Calculated properties

Within DD-PBE0 on HSE06 geometries, a substitutional magnesium impurity at the aluminum site neighboring a substitutional magnesium impurity at the aluminum site in α-Al2O3 [R-3c, rhombohedral] (charge -1, spin 1/2, about C1 symmetry, nucleus: Al with 6 O at 1.83 to 2.01 Å, 1.83 Å from the atom with the most spin) (remark: the isotropic part lacks core polarization) is found to have a ²⁷Al isotropic hyperfine coupling constant of -25.5 MHz and an axial part b of the aluminum-27 hyperfine interaction (A∥ = A_iso + 2b) of 1.21 MHz.
Within DD-PBE0 on HSE06 geometries, a substitutional boron impurity at the aluminum site neighboring hydrogen in an interstitial position in AlN (charge 0, spin 1/2, about Cs symmetry, nucleus: Al with 4 N at 1.88 to 1.92 Å and 1 B at 2.46 Å, 2.46 Å from the atom with the most spin, mean of 2 alike) (remark: this charge is never the stable one; the isotropic part lacks core polarization) is found to have a ²⁷Al isotropic hyperfine coupling constant of -8.54 MHz and an axial part b of the aluminum-27 hyperfine interaction (A∥ = A_iso + 2b) of 4.85 MHz.